Simulation summary

Calculations on Hf<sub>2</sub>ZrTiSi<sub>4</sub> (hafnium zirconium titanium silicide) (Pm) (shear strain of +2.25% between the [010] and [001] directions) with DFT-r2SCAN yield a density of states within about 0.2 eV of the Fermi level of 0.236 states/eV per atom.

With DFT (LDA), we obtain for Ag<sub>3</sub>Cu<sub>3</sub>Sn<sub>2</sub> intermetallic (Amm2) ((001) plane strained biaxially by +1.6%) a density of states within about 0.2 eV of the Fermi level of 0.272 states/eV per atom.

With DFT-PBE, we obtain for LaPd<sub>2</sub>Ge<sub>2</sub> (lanthanum palladium germanide) (I4/mmm) a density of states within about 0.2 eV of the Fermi level of 0.565 states/eV per atom.

With DFT-PBE, we obtain for TiTaO<sub>4</sub> (titanium tantalum oxide) (P-4m2) a density of states within about 0.2 eV of the Fermi level of 0.707 states/eV per atom, a spin polarisation near the Fermi level of 83.14 % and a largest spin moment on one atom of 0.691 μB.

With SCAN, we obtain for ZrTaNb2N4 (Pmm2) (-3% biaxial strain in the (001) plane) a density of states within about 0.2 eV of the Fermi level of 0.299 states/eV per atom.

With DFT-r2SCAN, we obtain for LiTaF<sub>3</sub> (lithium tantalum fluoride) (P6<sub>3</sub>/mmc) (uniaxial [1-100] strain of -2.4%, laterally clamped) a density of states within about 0.2 eV of the Fermi level of 0.937 states/eV per atom, an energy relative to the unstrained cell of 1.541 meV/atom and a uniaxial stress, positive in tension of -1.288 GPa.

With DFT-PBEsol, we obtain for AgAl3 (Pm-3m) a density of states within about 0.2 eV of the Fermi level of 0.344 states/eV per atom, a mean Fermi velocity of 12.88 10⁵ m/s, a shear modulus (Hill average) of 22.82 GPa, a Young's modulus (Hill average) of 63.21 GPa, an elastic constant C11 of 152.2 GPa and an elastic constant C12 of 61.54 GPa.

Calculations on TiReS<sub>3</sub>Te (P3m1) with DFT-PBE yield a density of states within about 0.2 eV of the Fermi level of 0.839 states/eV per atom.